Simulation summary

Within SOGGA, TlRbO2 (R3m) (remark: doubtful) is found to have a hole effective mass m_h* harmonically averaged over directions of 1.722 mₑ.